At the DFT (PBEsol) level, the band of the O-H stretch of weakly hydrogen-bonded OH bonded to Si (the lower in wavenumber of 2 such; one mode per cell) at the reacting site before the step O-H* + Hf(MeCp)2Me(OMe) → O-Hf(MeCp)2(OMe)* + CH4 on SiO2(101) (α-cristobalite, 4.9 single silanols/nm²) (supercell cross-section 1.6 nm²) shows an average length of the bonds undergoing the stretching vibration of 0.984 Å.